- Si(100)-(2×1):H with H–Si–Si–H dimers, surface Si atom (bonded to H and 2 Si, and to Cl of the adsorbate; level with the adsorbate-free surface's top heavy atom; one of 2 alike) beside reacted Cl2 (split into 2 × Cl (on Si)), adsorption density 0.85 nm⁻²: HSE06 ΔSCF on r²SCAN+rVV10 geometries (remark: other products may be lower) Si 2p3/2 BE (vs. E_vac of the adsorbate-free surface, one-point calibration to experiment) 104.99 eV, Si 2p3/2 binding energy shift relative to the substrate peak 1.07 eV